Computed values

* trigonal Mo2 Se2 Te4 Ti1 (space group P3m1), neutral Te-site vacancy (site 1 of 4), 36-atom cell: MS0 (remark: doubtful: the moment doesn't fit the electron count, so bands are partly filled on this k-mesh) net spin moment of the cell 0.607 μB, largest spin moment on one atom 0.070 μB
* monoclinic Mo1 Se3 Te5 W3 (space group Cm), Nb-on-W substitution (site 2 of 3), 1 in 6: DFT-PBEsol (remark: doubtful) net spin moment of the cell 0.337 μB, largest spin moment on one atom 0.104 μB
* LiMnBO3 (space group P-6), neutral F interstitial, 36-atom cell: TASK (remark: not the ground state) net spin moment of the cell 29.01 μB, largest spin moment on one atom 4.644 μB
* monoclinic Al1 Cu2 In1 S2 Se2 (space group C2), neutral Al-site vacancy, 32-atom cell: r2SCAN+D3(BJ) (remark: doubtful: the moment doesn't fit the electron count, so bands are partly filled on this k-mesh) net spin moment of the cell 0.675 μB, largest spin moment on one atom 0.057 μB